Simulation summary

Q: What does r²SCAN give for copper on the aluminum sublattice at the As-core 90° Shockley partial dislocation in cubic aluminum arsenide (space group F-43m, cubic) (Burgers vector 1/6⟨112⟩, line along ⟨110⟩, glide plane (111), core structure: glide set, with the double-period reconstruction, one defect per 16.1 Å of line) (remark: this method missed its lab check in Si; includes the potential of a charged line, which depends on the cell)?
A: The defect–dislocation interaction energy at EF = Eg/2 above the VBM, attraction counted as positive, charge -2 at the core and -1 in bulk is 1.36 eV and the binding energy to the dislocation in charge state -2 (positive = attractive) is 1.40 eV.

Q: What does HSE06 on r2SCAN geometries give for Ni_Ga at the Ga core of the perfect 60° dislocation in cubic gallium(III) arsenide (space group F-43m, cubic) (Burgers vector 1/2⟨110⟩, line along ⟨110⟩, glide plane (111), core structure: glide set, with a 5/7 ring and a single period, one defect per 16.0 Å of line) (remark: the same calculation in r2SCAN missed its lab check in Si; includes the potential of a charged line, which depends on the cell)?
A: The defect–dislocation binding energy at EF = EV + 0.17 eV, positive for attraction is 1.09 eV and the defect–dislocation binding energy at EF = EV + 1.08 eV, positive for attraction is 0.61 eV.

Q: What does HSE06 on r2SCAN geometries give for carbon on the antimony sublattice at the Sb-core 90° Shockley partial dislocation in cubic gallium antimonide (space group F-43m, cubic) (Burgers vector 1/6⟨112⟩, line along ⟨110⟩, glide plane (111), core structure: glide set, with the double-period reconstruction, one defect per 17.3 Å of line) (remark: the same calculation in r2SCAN missed its lab check in Si; includes the potential of a charged line, which depends on the cell; an electronic state is unsure)?
A: The binding energy to the dislocation in charge state -1 (positive = attractive) is 0.98 eV.

Q: What does r²SCAN give for oxygen on the phosphorus sublattice at the P-core 90° Shockley partial dislocation in cubic indium(III) phosphide (space group F-43m, cubic) (Burgers vector 1/6⟨112⟩, line along ⟨110⟩, glide plane (111), core structure: glide set, with the double-period reconstruction, one defect per 16.7 Å of line) (remark: this method missed its lab check in Si; includes the potential of a charged line, which depends on the cell)?
A: The defect–dislocation interaction energy at EF = Eg/2 above the VBM, attraction counted as positive, charge -1 at the core and +1 in bulk is 1.25 eV and the binding energy to the dislocation in charge state +1 (positive = attractive) is 0.62 eV.

Q: What does dielectric-dependent r2SCAN hybrid on r2SCAN geometries give for Si interstitial at the C core of the vacancy-type Frank partial in hexagonal silicon carbide (space group P6₃mc, hexagonal) (4H polytype, Burgers vector 1/4[0001], line along ⟨11-20⟩, fault plane (0001), lowest core structure found, one defect per 12.3 Å of line) (remark: the same calculation in r2SCAN missed its lab check in Si; may include the metastable core's own relaxation)?
A: The defect–dislocation interaction energy at EF = Eg/2 above the VBM, attraction counted as positive, charge +1 at the core and +2 in bulk is 7.60 eV.

Q: What does dielectric-dependent r2SCAN hybrid on r2SCAN geometries give for Pb on Ge's site at the 90° Shockley partial in Ge (space group Fd-3m) (Burgers vector 1/6⟨112⟩, line along ⟨110⟩, glide plane (111), core structure: glide set, with the double-period reconstruction, one defect per 16.1 Å of line) (remark: the same calculation in r2SCAN missed its lab check in Si; an electronic state is unsure)?
A: The binding energy to the dislocation in charge state 0 (positive = attractive) is 0.52 eV.

Task: estimate the dielectric-dependent r2SCAN hybrid on r2SCAN geometries result for O on As's site at the B core of the 30° Shockley partial in BAs (space group F-43m) (Burgers vector 1/6⟨112⟩, line along ⟨110⟩, glide plane (111), core structure: glide set, with its core atoms paired along the line, one defect per 13.5 Å of line) (remark: the same calculation in r2SCAN missed its lab check in Si; an electronic state is unsure).
Answer: binding energy to the dislocation in charge state 0 (positive = attractive) 1.62 eV

Q: What does GGA-PBEsol give for Ag on an interstitial site at the 90° (edge) 1/2⟨110⟩ dislocation in cubic elemental silver (space group Fm-3m, cubic) (Burgers vector 1/2⟨110⟩, line along ⟨112⟩, glide plane (111), one defect per 9.9 Å of line) (remark: the same calculation in r2SCAN missed its lab check; may not be converged with the cell's size)?
A: The dislocation binding energy Eb (Eb > 0 means attraction) is 1.89 eV.

Q: What does r²SCAN give for Si on P's site at the P core of the perfect 60° dislocation in GaP (space group F-43m) (Burgers vector 1/2⟨110⟩, line along ⟨110⟩, glide plane (111), core structure: glide set, with a 5/7 ring and a single period, one defect per 15.4 Å of line) (remark: this method missed its lab check in Si; includes the potential of a charged line, which depends on the cell)?
A: The defect–dislocation interaction energy at EF = Eg/2 above the VBM, attraction counted as positive, charge +1 at the core and -1 in bulk is 0.80 eV and the binding energy to the dislocation in charge state -1 (positive = attractive) is 0.34 eV.

Q: What does r²SCAN give for substitutional Fe on the Ga site at a pure-edge threading dislocation (b = a) in hexagonal gallium(III) nitride (space group P6₃mc, hexagonal) (Burgers vector 1/3⟨11-20⟩, line along [0001], glide plane (1-100), core structure: 8 ring, one defect per 10.4 Å of line) (remark: this method missed its lab check in Si)?
A: The binding energy to the dislocation in charge state 0 (positive = attractive) is 0.54 eV and the binding energy to the dislocation in charge state +1 (positive = attractive) is 1.41 eV.

Q: What does HSE06 on r2SCAN geometries give for zinc replacing silicon at the Shockley partial of 90° character in cubic silicon (space group Fd-3m, cubic) (Burgers vector 1/6⟨112⟩, line along ⟨110⟩, glide plane (111), core structure: glide set, with the double-period reconstruction, one defect per 15.4 Å of line) (remark: the same calculation in r2SCAN missed its lab check)?
A: The defect–dislocation binding energy at EF = EV + 0.09 eV, positive for attraction is 1.22 eV and the defect–dislocation binding energy at EF = EV + 0.97 eV, positive for attraction is 0.67 eV.